Simulation summary

Within r²SCAN+SOC, AgMgZr4 (space group P4/mmm) is found to have a density of electronic states g(E) within roughly 0.2 eV on either side of the Fermi level of 0.830 states/eV per atom. Within BLYP, MoN4Ru2Ti (space group P3m1) is found to have a density of electronic states g(E) within roughly 0.2 eV on either side of the Fermi level of 0.739 states/eV per atom. Li2NaZnF6 (space group Fm-3m) was studied in WC (remark: doubtful: the average over energy may be far from the value at the Fermi level itself, and can even change the other way), where its density of electronic states g(E) within roughly 0.2 eV on either side of the Fermi level equals 0.826 states/eV per atom. Ge2Si (space group Fm-3m) was studied in rev-vdW-DF2, where its density of electronic states g(E) within roughly 0.2 eV on either side of the Fermi level equals 0.538 states/eV per atom and its average band velocity magnitude at EF equals 10.84 10⁵ m/s. Within SOGGA11, NbSbW2 (space group P42/mmc) (at the lattice parameters of Ta2NbSb) is found to have a density of electronic states g(E) within roughly 0.2 eV on either side of the Fermi level of 0.624 states/eV per atom. cubic trivanadium silicide (-0.8% uniaxial strain parallel to [111]) was studied in rMS-RPBEl, where its density of electronic states g(E) within roughly 0.2 eV on either side of the Fermi level equals 1.444 states/eV per atom, its strain energy equals -0.316 meV per atom and its uniaxial stress σ (positive in tension) equals -0.568 GPa. AsGePZn (space group R3m) (at 1 GPa) was studied in GGA-PBEsol, where its density of electronic states g(E) within roughly 0.2 eV on either side of the Fermi level equals 0.080 states/eV per atom. palladium diantimonide (space group Pnnm) (ε = +2.4% along [010], all other strain components zero) was studied in vdW-DF3-opt2, where its density of electronic states g(E) within roughly 0.2 eV on either side of the Fermi level equals 0.419 states/eV per atom, its strain energy equals 6.833 meV per atom and its uniaxial stress σ (positive in tension) equals 3.661 GPa. Co2ScZr (space group Fm-3m) was studied in r²SCAN, where its density of electronic states g(E) within roughly 0.2 eV on either side of the Fermi level equals 0.402 states/eV per atom, its average band velocity magnitude at EF equals 5.348 10⁵ m/s, its spin polarization near EF equals 50.57 % and its largest atomic spin magnetic moment equals 1.280 Bohr magnetons. Within GGA-PBEsol, NbTa2 (space group I4/mmm) is found to have a density of electronic states g(E) within roughly 0.2 eV on either side of the Fermi level of 1.342 states/eV per atom, an average band velocity magnitude at EF of 5.059 10⁵ m/s, a GH of 58.75 GPa, a Hill Young's modulus EH of 160.5 GPa, a stiffness matrix element C11 of 285.5 GPa and a stiffness matrix element C12 of 152.3 GPa. Al2MoTi3 (space group P-3m1) was studied in LDA, where its density of electronic states g(E) within roughly 0.2 eV on either side of the Fermi level equals 0.469 states/eV per atom. Within r²SCAN, Rb2CdF6 (space group Fm-3m) (remark: doubtful: a missing or small moment may come from starting with too little spin, or none) is found to have a density of electronic states g(E) within roughly 0.2 eV on either side of the Fermi level of 0.979 states/eV per atom. Within HSE, AgNbZn2 (space group P4/mmm) is found to have a density of electronic states g(E) within roughly 0.2 eV on either side of the Fermi level of 0.280 states/eV per atom and an average band velocity magnitude at EF of 7.244 10⁵ m/s. AuZr (space group P4/mmm) (at the lattice parameters of TiAu) was studied in N12, where its density of electronic states g(E) within roughly 0.2 eV on either side of the Fermi level equals 0.757 states/eV per atom, its average band velocity magnitude at EF equals 6.601 10⁵ m/s, its polarization-averaged intraband plasma energy equals 7.904 eV, its free-carrier plasma energy in the ab plane equals 8.284 eV, its ħω_p,c equals 7.082 eV and its orientationally averaged ρλ figure of merit equals 5.855 10⁻¹⁶ Ω m². Within optB88-vdW, 1T-platinum diselenide (shear strain of +2.25% between the [11-20] and [0001] directions) is found to have a density of electronic states g(E) within roughly 0.2 eV on either side of the Fermi level of 0.195 states/eV per atom, an average band velocity magnitude at EF of 3.511 10⁵ m/s, a strain energy of 0.761 meV per atom and a shear stress of 0.475 GPa. Within GGA-PBEsol, CSi6Sn3 (space group Imm2) (at 4 GPa) is found to have a density of electronic states g(E) within roughly 0.2 eV on either side of the Fermi level of 0.140 states/eV per atom. Within MS1, FePtNi (space group I4mm) (+1.6% biaxial strain in the (110) plane) is found to have a density of electronic states g(E) within roughly 0.2 eV on either side of the Fermi level of 0.610 states/eV per atom, an average band velocity magnitude at EF of 5.179 10⁵ m/s, a spin polarization near EF of -41.04 %, a largest atomic spin magnetic moment of 3.066 Bohr magnetons, a strain energy of 4.584 meV per atom and a direction-averaged in-plane stress σip (positive for tension) of 3.523 GPa. Within HSE, NaSmO2 (space group I41/amd) is found to have a density of electronic states g(E) within roughly 0.2 eV on either side of the Fermi level of 0.665 states/eV per atom, a spin polarization near EF of 100 % and a largest atomic spin magnetic moment of 4.979 Bohr magnetons. Within HSE, rutile ruthenium dioxide (ε_biax = +1.5% in the (110) plane) is found to have a density of electronic states g(E) within roughly 0.2 eV on either side of the Fermi level of 0.180 states/eV per atom, a strain energy of 10.17 meV per atom and a direction-averaged in-plane stress σip (positive for tension) of 10.34 GPa. Within r²SCAN, Ti2AlN (space group P63/mmc) (+1% biaxial strain in the (0001) plane, other dimensions held) is found to have a density of electronic states g(E) within roughly 0.2 eV on either side of the Fermi level of 0.460 states/eV per atom, a strain energy of 3.233 meV per atom and a direction-averaged in-plane stress σip (positive for tension) of 3.908 GPa. Within GGA-PBEsol, MoNbW2 (space group Fm-3m) is found to have a density of electronic states g(E) within roughly 0.2 eV on either side of the Fermi level of 0.437 states/eV per atom, an average band velocity magnitude at EF of 7.866 10⁵ m/s, a GH of 123.6 GPa, a Hill Young's modulus EH of 322.8 GPa, a stiffness matrix element C11 of 479.6 GPa and a stiffness matrix element C12 of 176.0 GPa. Mg5Ti3 (space group I4/mmm) was studied in GGA-PBEsol, where its density of electronic states g(E) within roughly 0.2 eV on either side of the Fermi level equals 1.288 states/eV per atom, its GH equals 24.91 GPa, its Hill Young's modulus EH equals 66.04 GPa, its stiffness matrix element C11 equals 70.19 GPa, its stiffness matrix element C12 equals 61.54 GPa and its stiffness matrix element C13 equals 55.66 GPa. BaSi2Zn2 (space group P-3m1) was studied in HSE, where its density of electronic states g(E) within roughly 0.2 eV on either side of the Fermi level equals 0.513 states/eV per atom. Sr2Cd3O5 (space group Immm) was studied in LDA, where its density of electronic states g(E) within roughly 0.2 eV on either side of the Fermi level equals 0.092 states/eV per atom.